Relaxed structures from a DFT study of Ag at the coincidence interface of Mo(110) with N-terminated wurtzite AlN(000-1)

They can include metastable forms and reference structures, such as a clean host or a free molecule. Learned potentials proposed many of the starting structures, and made any amorphous part.

A periodic cell (AgAl40Mo71N40), relaxed in r2SCAN with the first 32 atoms held:
152
Lattice="-2.7286 7.7175 0 -10.9142 0 0 -1.0442 -0.6612 23.7837" pbc="T T T"
N -10.884 4.419 20.343
N -5.427 4.419 20.343
N -8.123 -0.19 20.369
N -2.667 -0.19 20.369
N -10.875 1.337 20.422
N -5.418 1.337 20.422
N -8.164 2.907 20.392
N -2.707 2.907 20.392
N -13.583 5.993 20.377
N -8.126 5.993 20.377
Al -9.059 1.349 21.027
Al -3.602 1.349 21.027
Al -11.819 2.879 21.017
Al -6.362 2.879 21.017
Al -9.093 4.477 21.002
Al -3.636 4.477 21.002
Al -11.752 5.965 21.004
Al -6.295 5.965 21.004
Al -11.789 -0.212 21.061
Al -6.333 -0.212 21.061
Mo -10.664 1.088 23.52
Mo -5.207 1.088 23.52
Mo -7.94 1.014 23.633
Mo -2.483 1.014 23.633
Mo -8.805 3.602 23.628
Mo -3.348 3.602 23.628
Mo -9.786 6.134 23.608
Mo -4.329 6.134 23.608
Mo -11.526 3.683 23.651
Mo -6.069 3.683 23.651
Mo -12.526 6.201 23.652
Mo -7.07 6.201 23.652
Mo -10.533 0.433 2.014
Mo -7.816 0.426 1.994
Mo -5.077 0.432 2.019
Mo -2.362 0.425 1.992
Mo -11.426 2.986 2.005
Mo -8.716 2.983 2.013
Mo -5.97 2.986 2.008
Mo -3.26 2.984 2.01
Mo -12.357 5.561 2.028
Mo -9.612 5.575 2.037
Mo -6.9 5.559 2.028
Mo -4.158 5.578 2.035
Mo -9.618 1.703 4.227
Mo -6.9 1.711 4.246
Mo -4.165 1.702 4.236
Mo -1.444 1.714 4.24
Mo -10.53 4.276 4.25
Mo -7.805 4.281 4.247
Mo -2.353 4.279 4.235
Mo -11.447 6.854 4.244
Mo -8.721 6.856 4.237
Mo -5.994 6.853 4.25
Mo -3.267 6.859 4.238
Mo -5.077 4.277 4.253
Mo -11.456 2.989 6.435
Mo -10.545 0.423 6.473
Mo -7.801 0.418 6.474
Mo -5.094 0.425 6.477
Mo -2.357 0.412 6.464
Mo -8.72 2.992 6.478
Mo -5.996 2.998 6.459
Mo -3.272 2.995 6.49
Mo -12.358 5.56 6.455
Mo -9.631 5.561 6.483
Mo -6.906 5.561 6.48
Mo -4.174 5.556 6.475
Mo -9.665 1.708 8.671
Mo -6.94 1.685 8.704
Mo -4.188 1.72 8.658
Mo -1.479 1.703 8.716
Mo -10.551 4.292 8.692
Mo -7.811 4.252 8.719
Mo -5.095 4.307 8.743
Mo -2.352 4.27 8.664
Mo -8.695 6.827 8.739
Mo -3.245 6.843 8.68
Mo -11.445 6.864 8.701
Mo -5.949 6.913 8.694
Mo -10.604 0.385 10.846
Mo -7.801 0.442 10.848
Mo -5.226 0.474 10.895
Mo -2.305 0.476 10.857
Mo -6.038 2.826 10.91
Mo -8.885 2.944 10.884
Mo -11.559 2.977 10.888
Mo -3.404 2.999 10.912
Mo -9.679 5.421 10.864
Mo -3.973 5.51 10.908
Mo -12.267 5.6 10.872
Ag -6.763 5.602 10.94
N -6.333 -0.18 12.803
N -0.894 -0.181 12.81
N -9.015 1.336 12.77
N -3.554 1.345 12.771
N -9.058 4.416 12.841
N -3.616 4.402 12.892
N -11.759 2.889 13.024
N -6.305 2.917 13.013
N -11.806 5.944 12.996
N -6.319 5.979 13.099
Al -8.147 -0.221 13.499
Al -2.679 -0.195 13.532
Al -10.847 1.352 13.48
Al -5.39 1.37 13.496
Al -8.099 2.891 13.519
Al -2.633 2.89 13.538
Al -10.856 4.42 13.521
Al -13.608 5.967 13.489
Al -8.131 5.966 13.479
Al -5.4 4.439 13.557
N -8.125 -0.184 15.381
N -2.662 -0.168 15.411
N -10.836 1.331 15.377
N -5.382 1.334 15.383
N -8.139 2.889 15.398
N -2.68 2.889 15.413
N -10.848 4.433 15.42
N -5.391 4.428 15.447
N -13.608 5.983 15.385
N -8.158 5.98 15.382
Al -6.322 -0.196 15.995
Al -0.859 -0.19 16.004
Al -9.051 1.347 16.008
Al -3.595 1.353 16.024
Al -11.77 2.88 15.987
Al -6.32 2.88 15.996
Al -9.054 4.439 16.008
Al -3.594 4.439 16.015
Al -11.786 5.979 15.974
Al -6.333 5.985 15.97
N -11.786 -0.189 17.887
N -6.333 -0.19 17.88
N -9.069 1.35 17.896
N -3.615 1.354 17.907
N -11.797 2.875 17.884
N -6.344 2.874 17.89
N -9.059 4.441 17.891
N -3.6 4.444 17.896
N -11.792 5.986 17.867
N -6.338 5.988 17.867
Al -8.136 -0.194 18.485
Al -2.679 -0.194 18.485
Al -10.873 1.342 18.511
Al -5.419 1.341 18.512
Al -8.151 2.897 18.498
Al -2.691 2.899 18.499
Al -10.878 4.432 18.463
Al -5.423 4.434 18.462
Al -13.592 5.989 18.49
Al -8.136 5.988 18.487

A periodic cell (AgAl40Mo71N40), relaxed in r2SCAN with the first 32 atoms held:
152
Lattice="-2.7286 7.7175 0 -10.9142 0 0 -1.0442 -0.6612 23.7837" pbc="T T T"
N -10.884 4.419 20.343
N -5.427 4.419 20.343
N -8.123 -0.19 20.369
N -2.667 -0.19 20.369
N -10.875 1.337 20.422
N -5.418 1.337 20.422
N -8.164 2.907 20.392
N -2.707 2.907 20.392
N -13.583 5.993 20.377
N -8.126 5.993 20.377
Al -9.059 1.349 21.027
Al -3.602 1.349 21.027
Al -11.819 2.879 21.017
Al -6.362 2.879 21.017
Al -9.093 4.477 21.002
Al -3.636 4.477 21.002
Al -11.752 5.965 21.004
Al -6.295 5.965 21.004
Al -11.789 -0.212 21.061
Al -6.333 -0.212 21.061
Mo -10.664 1.088 23.52
Mo -5.207 1.088 23.52
Mo -7.94 1.014 23.633
Mo -2.483 1.014 23.633
Mo -8.805 3.602 23.628
Mo -3.348 3.602 23.628
Mo -9.786 6.134 23.608
Mo -4.329 6.134 23.608
Mo -11.526 3.683 23.651
Mo -6.069 3.683 23.651
Mo -12.526 6.201 23.652
Mo -7.07 6.201 23.652
Mo -10.524 0.447 2.013
Mo -7.807 0.439 1.994
Mo -5.066 0.447 2.016
Mo -2.351 0.442 1.995
Mo -11.416 3.001 2.005
Mo -8.705 2.994 2.011
Mo -5.959 3 2.007
Mo -3.249 2.995 2.01
Mo -12.351 5.574 2.026
Mo -9.603 5.592 2.031
Mo -6.892 5.576 2.029
Mo -4.147 5.592 2.034
Mo -9.61 1.725 4.23
Mo -6.884 1.73 4.243
Mo -4.152 1.722 4.239
Mo -1.43 1.728 4.244
Mo -10.52 4.294 4.242
Mo -7.798 4.303 4.243
Mo -2.336 4.303 4.237
Mo -11.433 6.875 4.245
Mo -8.706 6.881 4.242
Mo -5.976 6.873 4.246
Mo -3.252 6.878 4.235
Mo -5.055 4.295 4.25
Mo -11.431 3.027 6.444
Mo -5.984 3.025 6.449
Mo -10.522 0.45 6.478
Mo -2.328 0.445 6.478
Mo -7.8 0.456 6.467
Mo -5.061 0.45 6.479
Mo -8.699 3.025 6.479
Mo -3.233 3.023 6.476
Mo -12.339 5.59 6.459
Mo -9.62 5.597 6.471
Mo -6.872 5.593 6.46
Mo -4.16 5.594 6.483
Mo -6.906 1.737 8.725
Mo -1.433 1.718 8.735
Mo -9.645 1.754 8.669
Mo -4.165 1.78 8.655
Mo -10.526 4.322 8.685
Mo -7.81 4.313 8.674
Mo -5.045 4.327 8.679
Mo -2.323 4.303 8.681
Mo -8.711 6.835 8.654
Mo -11.413 6.905 8.727
Mo -5.95 6.897 8.749
Mo -3.214 6.864 8.697
Ag -5.046 0.426 10.829
Mo -7.854 0.509 10.83
Mo -10.512 0.418 10.895
Mo -2.208 0.509 10.871
Mo -11.516 3.027 10.901
Mo -3.378 2.962 10.892
Mo -8.853 3.074 10.895
Mo -6.148 3.126 10.903
Mo -6.671 5.525 10.912
Mo -4.037 5.506 10.912
Mo -12.196 5.627 10.888
Mo -9.522 5.623 10.932
N -0.902 -0.184 12.807
N -9.049 1.315 12.776
N -3.532 1.371 12.824
N -6.41 -0.258 12.866
N -9.073 4.39 12.873
N -3.62 4.41 12.885
N -11.765 2.899 13.026
N -6.306 2.851 13.004
N -11.836 5.931 13.014
N -6.374 5.953 12.994
Al -5.393 1.292 13.45
Al -8.18 -0.243 13.518
Al -2.706 -0.21 13.502
Al -10.873 1.356 13.5
Al -8.107 2.856 13.525
Al -10.868 4.422 13.536
Al -5.416 4.407 13.521
Al -8.172 5.947 13.511
Al -13.627 5.962 13.496
Al -2.641 2.895 13.552
N -8.151 -0.194 15.403
N -2.68 -0.195 15.388
N -10.856 1.327 15.388
N -5.395 1.312 15.364
N -8.149 2.871 15.402
N -2.688 2.888 15.425
N -10.858 4.429 15.434
N -5.407 4.421 15.419
N -13.624 5.978 15.391
N -8.157 5.962 15.399
Al -6.337 -0.206 15.99
Al -0.88 -0.2 16.002
Al -9.067 1.336 16.019
Al -3.61 1.339 16.005
Al -11.784 2.878 15.999
Al -6.324 2.861 15.979
Al -9.061 4.423 16.014
Al -3.611 4.434 16.012
Al -11.804 5.971 15.986
Al -6.339 5.969 15.981
N -11.797 -0.193 17.885
N -6.34 -0.197 17.879
N -9.078 1.346 17.904
N -3.622 1.345 17.896
N -11.804 2.871 17.893
N -6.347 2.868 17.881
N -9.064 4.433 17.896
N -3.611 4.439 17.895
N -11.803 5.98 17.877
N -6.341 5.98 17.872
Al -8.142 -0.2 18.484
Al -2.686 -0.198 18.485
Al -10.881 1.337 18.512
Al -5.424 1.334 18.507
Al -8.153 2.892 18.497
Al -2.7 2.893 18.494
Al -10.884 4.427 18.465
Al -5.429 4.425 18.463
Al -13.602 5.984 18.489
Al -8.142 5.983 18.486

A periodic cell (AgAl40Mo71N40), relaxed in r2SCAN with the first 32 atoms held:
152
Lattice="-2.7286 7.7175 0 -10.9142 0 0 -1.0442 -0.6612 23.7837" pbc="T T T"
N -10.884 4.419 20.343
N -5.427 4.419 20.343
N -8.123 -0.19 20.369
N -2.667 -0.19 20.369
N -10.875 1.337 20.422
N -5.418 1.337 20.422
N -8.164 2.907 20.392
N -2.707 2.907 20.392
N -13.583 5.993 20.377
N -8.126 5.993 20.377
Al -9.059 1.349 21.027
Al -3.602 1.349 21.027
Al -11.819 2.879 21.017
Al -6.362 2.879 21.017
Al -9.093 4.477 21.002
Al -3.636 4.477 21.002
Al -11.752 5.965 21.004
Al -6.295 5.965 21.004
Al -11.789 -0.212 21.061
Al -6.333 -0.212 21.061
Mo -10.664 1.088 23.52
Mo -5.207 1.088 23.52
Mo -7.94 1.014 23.633
Mo -2.483 1.014 23.633
Mo -8.805 3.602 23.628
Mo -3.348 3.602 23.628
Mo -9.786 6.134 23.608
Mo -4.329 6.134 23.608
Mo -11.526 3.683 23.651
Mo -6.069 3.683 23.651
Mo -12.526 6.201 23.652
Mo -7.07 6.201 23.652
Mo -7.796 0.448 1.994
Mo -2.341 0.447 1.993
Mo -10.513 0.452 2.014
Mo -5.057 0.453 2.019
Mo -11.407 3.006 2.007
Mo -8.693 3.001 2.014
Mo -5.95 3.008 2.007
Mo -3.239 3.002 2.015
Mo -12.338 5.581 2.026
Mo -9.592 5.594 2.035
Mo -6.881 5.581 2.03
Mo -4.136 5.595 2.035
Mo -9.589 1.732 4.235
Mo -6.866 1.738 4.248
Mo -4.137 1.734 4.233
Mo -1.411 1.736 4.244
Mo -10.498 4.303 4.243
Mo -7.775 4.307 4.248
Mo -2.323 4.309 4.243
Mo -11.413 6.876 4.245
Mo -8.691 6.888 4.241
Mo -5.96 6.881 4.246
Mo -3.237 6.888 4.231
Mo -5.047 4.303 4.253
Mo -11.408 3.038 6.442
Mo -12.308 5.607 6.447
Mo -10.489 0.46 6.469
Mo -7.763 0.466 6.467
Mo -5.035 0.458 6.482
Mo -2.319 0.466 6.471
Mo -8.676 3.04 6.487
Mo -5.949 3.034 6.468
Mo -3.223 3.036 6.478
Mo -9.578 5.603 6.491
Mo -6.855 5.6 6.468
Mo -4.136 5.607 6.473
Mo -6.894 1.704 8.72
Mo -1.407 1.744 8.691
Mo -9.615 1.756 8.67
Mo -4.163 1.767 8.723
Mo -10.492 4.339 8.685
Mo -7.745 4.307 8.748
Mo -2.296 4.321 8.671
Mo -5.036 4.361 8.72
Mo -11.368 6.908 8.716
Mo -8.661 6.874 8.678
Mo -5.91 6.93 8.708
Mo -3.192 6.891 8.681
Mo -10.504 0.446 10.844
Mo -7.737 0.481 10.848
Mo -2.258 0.53 10.848
Mo -3.205 3.157 10.807
Mo -4.96 0.345 10.932
Mo -11.513 3.038 10.902
Mo -8.948 2.986 10.928
Mo -9.509 5.548 10.923
Mo -4.011 5.622 10.897
Mo -12.173 5.652 10.868
Mo -6.762 5.824 10.89
Ag -6.104 3.04 10.957
N -6.382 -0.191 12.806
N -0.935 -0.204 12.791
N -9.055 1.334 12.755
N -3.638 1.295 12.765
N -3.658 4.389 12.843
N -9.099 4.394 12.874
N -11.81 2.885 13.025
N -11.847 5.948 13.012
N -6.383 5.91 13.014
N -6.36 2.861 13.127
Al -8.188 -0.224 13.495
Al -2.735 -0.249 13.49
Al -10.899 1.337 13.475
Al -5.444 1.334 13.533
Al -2.704 2.858 13.514
Al -10.904 4.42 13.524
Al -5.441 4.39 13.543
Al -13.644 5.945 13.478
Al -8.183 5.946 13.496
Al -8.145 2.874 13.56
N -8.156 -0.191 15.382
N -2.698 -0.197 15.379
N -10.873 1.315 15.369
N -5.411 1.308 15.411
N -8.184 2.874 15.43
N -2.719 2.869 15.395
N -10.882 4.424 15.422
N -5.418 4.425 15.439
N -13.641 5.965 15.376
N -8.183 5.966 15.387
Al -6.355 -0.212 16.008
Al -0.896 -0.21 15.991
Al -9.089 1.331 16.019
Al -3.621 1.329 16.019
Al -11.806 2.868 15.978
Al -6.348 2.869 15.988
Al -9.09 4.428 16.018
Al -3.624 4.424 16.011
Al -11.819 5.971 15.971
Al -6.358 5.97 15.979
N -6.353 -0.2 17.888
N -0.893 -0.199 17.877
N -9.091 1.34 17.903
N -3.628 1.343 17.904
N -11.816 2.867 17.878
N -6.359 2.868 17.888
N -9.078 4.436 17.897
N -3.616 4.433 17.892
N -11.812 5.98 17.865
N -6.354 5.981 17.871
Al -8.154 -0.202 18.488
Al -2.693 -0.202 18.488
Al -10.893 1.334 18.509
Al -5.433 1.335 18.509
Al -8.166 2.89 18.497
Al -2.706 2.89 18.498
Al -10.897 4.425 18.463
Al -5.437 4.425 18.462
Al -13.609 5.982 18.487
Al -8.152 5.981 18.491

A periodic cell (AgAl40Mo71N40), relaxed in r2SCAN with the first 32 atoms held:
152
Lattice="-2.7286 7.7175 0 -10.9142 0 0 -1.0442 -0.6612 23.7837" pbc="T T T"
N -10.884 4.419 20.343
N -5.427 4.419 20.343
N -8.123 -0.19 20.369
N -2.667 -0.19 20.369
N -10.875 1.337 20.422
N -5.418 1.337 20.422
N -8.164 2.907 20.392
N -2.707 2.907 20.392
N -13.583 5.993 20.377
N -8.126 5.993 20.377
Al -9.059 1.349 21.027
Al -3.602 1.349 21.027
Al -11.819 2.879 21.017
Al -6.362 2.879 21.017
Al -9.093 4.477 21.002
Al -3.636 4.477 21.002
Al -11.752 5.965 21.004
Al -6.295 5.965 21.004
Al -11.789 -0.212 21.061
Al -6.333 -0.212 21.061
Mo -10.664 1.088 23.52
Mo -5.207 1.088 23.52
Mo -7.94 1.014 23.633
Mo -2.483 1.014 23.633
Mo -8.805 3.602 23.628
Mo -3.348 3.602 23.628
Mo -9.786 6.134 23.608
Mo -4.329 6.134 23.608
Mo -11.526 3.683 23.651
Mo -6.069 3.683 23.651
Mo -12.526 6.201 23.652
Mo -7.07 6.201 23.652
Mo -7.798 0.444 1.997
Mo -2.341 0.445 1.997
Mo -10.513 0.453 2.013
Mo -5.055 0.452 2.015
Mo -11.407 3.006 2.008
Mo -8.694 3 2.013
Mo -5.948 3.004 2.007
Mo -3.238 3.001 2.016
Mo -12.339 5.579 2.024
Mo -9.591 5.595 2.035
Mo -6.878 5.578 2.028
Mo -4.135 5.595 2.038
Mo -9.591 1.731 4.233
Mo -4.133 1.734 4.244
Mo -1.409 1.735 4.244
Mo -10.503 4.306 4.249
Mo -7.772 4.306 4.247
Mo -2.318 4.305 4.248
Mo -11.414 6.884 4.242
Mo -8.685 6.882 4.234
Mo -3.231 6.882 4.238
Mo -6.861 1.734 4.25
Mo -5.041 4.303 4.252
Mo -5.96 6.881 4.252
Mo -11.401 3.034 6.45
Mo -10.496 0.463 6.483
Mo -7.761 0.462 6.466
Mo -5.035 0.457 6.479
Mo -2.299 0.456 6.468
Mo -8.671 3.036 6.474
Mo -5.945 3.039 6.464
Mo -3.211 3.033 6.487
Mo -12.313 5.605 6.461
Mo -9.583 5.612 6.477
Mo -6.839 5.598 6.474
Mo -4.133 5.603 6.479
Mo -6.874 1.749 8.724
Mo -4.156 1.708 8.672
Mo -1.419 1.749 8.729
Mo -9.593 1.756 8.662
Mo -10.483 4.348 8.68
Mo -7.769 4.327 8.681
Mo -5.008 4.319 8.735
Mo -2.255 4.359 8.655
Mo -11.361 6.92 8.734
Mo -8.651 6.883 8.694
Mo -5.907 6.897 8.718
Mo -3.192 6.889 8.699
Ag -3.329 3.083 10.827
Mo -2.228 0.446 10.88
Mo -10.468 0.487 10.879
Mo -7.731 0.52 10.862
Mo -4.975 0.457 10.877
Mo -11.4 3.023 10.871
Mo -6.15 3.033 10.911
Mo -8.789 3.101 10.862
Mo -9.479 5.606 10.913
Mo -6.709 5.643 10.909
Mo -12.165 5.688 10.9
Mo -4.09 5.72 10.961
N -6.409 -0.216 12.796
N -0.943 -0.199 12.817
N -9.071 1.316 12.78
N -3.642 1.255 12.822
N -9.109 4.394 12.877
N -3.664 4.464 12.924
N -11.829 2.894 12.957
N -6.329 2.877 13.029
N -11.864 5.944 13.012
N -6.409 5.923 13.025
Al -2.752 -0.25 13.527
Al -8.2 -0.233 13.503
Al -5.448 1.319 13.503
Al -10.917 1.355 13.482
Al -8.136 2.868 13.523
Al -2.739 2.875 13.459
Al -10.913 4.416 13.512
Al -5.441 4.418 13.545
Al -8.2 5.948 13.501
Al -13.649 5.971 13.528
N -8.163 -0.194 15.39
N -2.702 -0.205 15.406
N -10.884 1.328 15.371
N -5.428 1.314 15.391
N -8.176 2.873 15.402
N -2.722 2.872 15.371
N -10.891 4.421 15.414
N -5.434 4.42 15.442
N -13.636 5.982 15.412
N -8.191 5.969 15.393
Al -6.361 -0.208 16.006
Al -0.9 -0.2 16.007
Al -9.092 1.336 16.008
Al -3.629 1.337 16.002
Al -11.823 2.874 15.976
Al -6.354 2.867 15.993
Al -9.093 4.423 16.004
Al -3.628 4.423 15.998
Al -11.817 5.97 15.984
Al -6.367 5.965 15.99
N -6.354 -0.198 17.888
N -0.895 -0.193 17.889
N -9.094 1.344 17.897
N -3.634 1.346 17.895
N -11.821 2.87 17.879
N -6.364 2.867 17.89
N -9.081 4.433 17.889
N -3.62 4.433 17.888
N -11.81 5.979 17.875
N -6.359 5.979 17.879
Al -8.155 -0.199 18.486
Al -2.699 -0.198 18.485
Al -10.894 1.339 18.509
Al -5.435 1.335 18.508
Al -8.169 2.891 18.495
Al -2.712 2.892 18.495
Al -10.897 4.424 18.462
Al -5.438 4.425 18.461
Al -13.611 5.981 18.485
Al -8.157 5.98 18.489

A periodic cell (AgAl40Mo71N40), relaxed in r2SCAN with the first 32 atoms held:
152
Lattice="-2.7286 7.7175 0 -10.9142 0 0 -1.0442 -0.6612 23.7837" pbc="T T T"
N -10.884 4.419 20.343
N -5.427 4.419 20.343
N -8.123 -0.19 20.369
N -2.667 -0.19 20.369
N -10.875 1.337 20.422
N -5.418 1.337 20.422
N -8.164 2.907 20.392
N -2.707 2.907 20.392
N -13.583 5.993 20.377
N -8.126 5.993 20.377
Al -9.059 1.349 21.027
Al -3.602 1.349 21.027
Al -11.819 2.879 21.017
Al -6.362 2.879 21.017
Al -9.093 4.477 21.002
Al -3.636 4.477 21.002
Al -11.752 5.965 21.004
Al -6.295 5.965 21.004
Al -11.789 -0.212 21.061
Al -6.333 -0.212 21.061
Mo -10.664 1.088 23.52
Mo -5.207 1.088 23.52
Mo -7.94 1.014 23.633
Mo -2.483 1.014 23.633
Mo -8.805 3.602 23.628
Mo -3.348 3.602 23.628
Mo -9.786 6.134 23.608
Mo -4.329 6.134 23.608
Mo -11.526 3.683 23.651
Mo -6.069 3.683 23.651
Mo -12.526 6.201 23.652
Mo -7.07 6.201 23.652
Mo -10.53 0.433 2.015
Mo -7.811 0.428 1.998
Mo -5.073 0.431 2.012
Mo -2.355 0.426 1.996
Mo -11.425 2.986 2.004
Mo -8.714 2.982 2.013
Mo -5.964 2.986 2.002
Mo -3.255 2.982 2.015
Mo -12.354 5.563 2.028
Mo -9.611 5.575 2.034
Mo -6.896 5.561 2.029
Mo -4.152 5.576 2.035
Mo -9.622 1.705 4.229
Mo -6.895 1.702 4.238
Mo -4.162 1.705 4.235
Mo -1.434 1.705 4.249
Mo -7.796 4.274 4.241
Mo -2.346 4.277 4.242
Mo -11.448 6.853 4.248
Mo -8.714 6.857 4.237
Mo -5.984 6.851 4.24
Mo -3.259 6.853 4.246
Mo -10.528 4.276 4.252
Mo -5.069 4.276 4.252
Mo -10.534 0.417 6.475
Mo -7.807 0.416 6.462
Mo -5.074 0.409 6.476
Mo -2.353 0.418 6.473
Mo -11.458 2.992 6.462
Mo -8.714 2.986 6.477
Mo -5.98 2.988 6.453
Mo -3.25 2.987 6.475
Mo -12.355 5.551 6.475
Mo -9.631 5.555 6.464
Mo -6.898 5.561 6.457
Mo -4.172 5.559 6.481
Mo -9.652 1.707 8.677
Mo -6.933 1.688 8.719
Mo -4.195 1.701 8.69
Mo -1.47 1.699 8.712
Mo -5.109 4.249 8.65
Mo -10.516 4.275 8.683
Mo -7.808 4.263 8.666
Mo -2.363 4.279 8.723
Mo -8.7 6.836 8.679
Mo -5.95 6.84 8.741
Mo -11.411 6.853 8.718
Mo -3.225 6.876 8.698
Mo -5.171 0.337 10.87
Mo -10.618 0.395 10.87
Mo -7.761 0.447 10.857
Mo -2.333 0.485 10.877
Mo -3.381 2.787 10.878
Mo -8.863 2.917 10.893
Mo -11.545 2.986 10.921
Mo -6.106 2.967 10.896
Mo -9.531 5.443 10.885
Ag -4.017 5.47 10.902
Mo -12.088 5.611 10.891
Mo -6.847 5.614 10.86
N -6.362 -0.154 12.831
N -0.885 -0.139 12.825
N -9.018 1.363 12.771
N -3.559 1.351 12.783
N -9.076 4.427 12.88
N -11.766 2.91 13.024
N -6.304 2.92 13.005
N -3.61 4.404 12.986
N -11.84 5.971 13.013
N -6.359 5.959 12.953
Al -8.165 -0.201 13.506
Al -2.692 -0.212 13.502
Al -10.851 1.376 13.501
Al -5.397 1.378 13.485
Al -8.098 2.909 13.527
Al -2.646 2.905 13.55
Al -10.875 4.449 13.529
Al -5.397 4.449 13.534
Al -13.645 5.981 13.499
Al -8.16 5.988 13.477
N -8.133 -0.17 15.39
N -2.676 -0.18 15.385
N -10.841 1.347 15.391
N -5.386 1.348 15.379
N -8.143 2.899 15.404
N -2.677 2.887 15.429
N -10.857 4.448 15.428
N -5.411 4.447 15.434
N -13.614 6 15.401
N -8.154 5.996 15.377
Al -6.327 -0.181 15.991
Al -0.871 -0.181 16.001
Al -9.055 1.359 16.016
Al -3.599 1.353 16.016
Al -11.776 2.893 15.999
Al -6.323 2.893 15.992
Al -3.603 4.447 16
Al -9.059 4.452 16.003
Al -11.797 5.994 15.98
Al -6.34 5.99 15.984
N -11.795 -0.181 17.886
N -6.336 -0.184 17.879
N -9.072 1.358 17.902
N -3.618 1.354 17.903
N -11.798 2.883 17.894
N -6.345 2.88 17.889
N -9.061 4.449 17.889
N -3.607 4.447 17.89
N -11.796 5.994 17.874
N -6.341 5.994 17.875
Al -8.138 -0.188 18.485
Al -2.682 -0.189 18.488
Al -10.876 1.348 18.511
Al -5.42 1.346 18.509
Al -8.152 2.905 18.496
Al -2.696 2.904 18.494
Al -10.88 4.439 18.463
Al -5.424 4.437 18.462
Al -13.598 5.993 18.485
Al -8.14 5.995 18.487

A periodic cell (AgAl40Mo71N40), relaxed in r2SCAN with the first 32 atoms held:
152
Lattice="-2.7286 7.7175 0 -10.9142 0 0 -1.0442 -0.6612 23.7837" pbc="T T T"
N -10.884 4.419 20.343
N -5.427 4.419 20.343
N -8.123 -0.19 20.369
N -2.667 -0.19 20.369
N -10.875 1.337 20.422
N -5.418 1.337 20.422
N -8.164 2.907 20.392
N -2.707 2.907 20.392
N -13.583 5.993 20.377
N -8.126 5.993 20.377
Al -9.059 1.349 21.027
Al -3.602 1.349 21.027
Al -11.819 2.879 21.017
Al -6.362 2.879 21.017
Al -9.093 4.477 21.002
Al -3.636 4.477 21.002
Al -11.752 5.965 21.004
Al -6.295 5.965 21.004
Al -11.789 -0.212 21.061
Al -6.333 -0.212 21.061
Mo -10.664 1.088 23.52
Mo -5.207 1.088 23.52
Mo -7.94 1.014 23.633
Mo -2.483 1.014 23.633
Mo -8.805 3.602 23.628
Mo -3.348 3.602 23.628
Mo -9.786 6.134 23.608
Mo -4.329 6.134 23.608
Mo -11.526 3.683 23.651
Mo -6.069 3.683 23.651
Mo -12.526 6.201 23.652
Mo -7.07 6.201 23.652
Mo -10.537 0.429 2.017
Mo -7.819 0.422 1.994
Mo -5.079 0.426 2.015
Mo -2.362 0.421 1.993
Mo -11.428 2.98 2.002
Mo -8.715 2.979 2.013
Mo -5.969 2.98 2.002
Mo -3.258 2.977 2.014
Mo -12.36 5.558 2.023
Mo -9.618 5.57 2.037
Mo -6.903 5.556 2.023
Mo -4.159 5.571 2.036
Mo -9.631 1.696 4.236
Mo -6.902 1.698 4.243
Mo -4.168 1.695 4.229
Mo -1.445 1.698 4.249
Mo -10.538 4.273 4.242
Mo -7.809 4.263 4.231
Mo -5.083 4.269 4.249
Mo -2.349 4.266 4.243
Mo -11.455 6.847 4.24
Mo -8.722 6.847 4.238
Mo -3.267 6.847 4.233
Mo -5.994 6.847 4.25
Mo -10.541 0.401 6.473
Mo -7.817 0.408 6.465
Mo -5.092 0.418 6.476
Mo -2.358 0.405 6.463
Mo -11.461 2.977 6.457
Mo -8.726 2.982 6.473
Mo -5.992 2.975 6.452
Mo -3.275 2.983 6.476
Mo -9.643 5.546 6.459
Mo -6.911 5.55 6.461
Mo -4.171 5.546 6.472
Mo -12.37 5.553 6.472
Mo -9.669 1.682 8.688
Mo -6.953 1.689 8.71
Mo -4.202 1.683 8.698
Mo -1.445 1.727 8.66
Mo -7.823 4.245 8.666
Mo -2.37 4.247 8.696
Mo -10.537 4.276 8.689
Mo -5.079 4.279 8.678
Mo -11.44 6.84 8.704
Mo -8.727 6.835 8.699
Mo -6.007 6.787 8.668
Mo -3.274 6.833 8.727
Mo -5.27 0.342 10.841
Ag -2.417 0.453 10.824
Mo -6.788 5.56 10.844
Mo -10.517 0.316 10.887
Mo -7.804 0.463 10.877
Mo -11.537 2.978 10.897
Mo -8.867 2.961 10.9
Mo -6.087 3.001 10.912
Mo -3.499 3.04 10.935
Mo -9.581 5.458 10.86
Mo -4.063 5.464 10.92
Mo -12.21 5.594 10.886
N -9.014 1.353 12.78
N -0.832 -0.187 12.89
N -6.358 -0.134 12.851
N -3.589 1.405 12.907
N -9.066 4.422 12.868
N -3.604 4.426 12.896
N -6.335 5.999 12.934
N -11.773 2.888 12.997
N -6.313 2.929 13.021
N -11.802 5.947 13.008
Al -8.15 -0.21 13.521
Al -2.666 -0.157 13.475
Al -10.847 1.357 13.501
Al -5.392 1.391 13.515
Al -8.099 2.905 13.535
Al -10.86 4.423 13.524
Al -5.408 4.462 13.524
Al -13.596 5.979 13.521
Al -8.151 6.003 13.455
Al -2.646 2.9 13.567
N -8.133 -0.176 15.4
N -2.668 -0.174 15.381
N -10.838 1.351 15.393
N -5.396 1.354 15.407
N -8.14 2.899 15.41
N -2.671 2.909 15.438
N -10.848 4.44 15.423
N -5.398 4.454 15.421
N -13.601 5.984 15.411
N -8.146 5.995 15.363
Al -6.323 -0.182 15.994
Al -0.867 -0.184 15.992
Al -9.053 1.358 16.02
Al -3.596 1.356 16.006
Al -11.77 2.893 16.006
Al -6.321 2.899 15.996
Al -9.051 4.454 16.001
Al -3.601 4.451 16.02
Al -11.786 5.984 15.988
Al -6.331 6.002 15.975
N -11.79 -0.183 17.882
N -6.333 -0.187 17.882
N -9.069 1.357 17.906
N -3.613 1.356 17.9
N -11.795 2.883 17.898
N -6.344 2.886 17.892
N -3.608 4.448 17.901
N -9.058 4.451 17.888
N -11.792 5.99 17.878
N -6.339 5.995 17.869
Al -8.135 -0.189 18.486
Al -2.679 -0.187 18.483
Al -10.874 1.345 18.51
Al -5.417 1.347 18.504
Al -8.15 2.906 18.496
Al -2.694 2.903 18.495
Al -10.876 4.438 18.466
Al -5.425 4.44 18.465
Al -13.595 5.994 18.486
Al -8.137 5.995 18.487
